Calculated properties

* tetragonal ErB2C2 [P4/mbm, no. 127]: r²SCAN Er 5d PDOS per atom integrated over occupied states 1.8, B 2p PDOS per atom integrated over occupied states 2.3, C 2p PDOS per atom integrated over occupied states 3.4, carbon 2p band centre (filled states only, Fermi level at zero) -5.71 eV